Calculated properties

When the reaction In(O2CH)2(g) + e⁻ → In(O2CH)(g) + O2CH⁻(g) is calculated with ωB97M-V//ωB97X-D3(BJ) (remark: not checked against measurements), the Eth (thermochemical, 0 K) is -1.27 eV.

We ran r2SCAN-D4//ωB97X-D3(BJ) on the gas-phase dissociative ionization e⁻ + RuCpEt(CO) → RuCp(CO)⁺ + C2H5 + 2 e⁻ (remark: not checked against measurements) and found that its Eth (thermochemical, 0 K) is 9.44 eV.